DFT results

NbOFCl monolayer, NbOI$_{2}$ structure type, alternately Cl- and F-bridged, dimerized across Cl, optimized from a polar starting geometry / PBEsol (remark: the same calculation in r2SCAN+rVV10 missed its lab check; another form is lower than the polar one) / metal-site polar displacement along the M–O chains: 0.103 Å